DFT results

AsH3 adsorbed on Si(110), with one H on each top Si atom (coverage 0.80 per nm², intact) was studied in RPBE-D3//r2SCAN+rVV10 (remark: not checked against measurements), where its adsorption energy (negative if bound) equals -0.16 eV.
CHF3 adsorbed on amorphous HfO2 with 6.7 F per nm² (coverage 0.84 per nm², intact) was studied in rev-vdW-DF2//r2SCAN+rVV10 (remark: not checked against measurements; one small patch, and a learned potential made the glass; the surface is metastable, as it has a lower form), where its adsorption energy (negative if bound) equals -0.49 eV.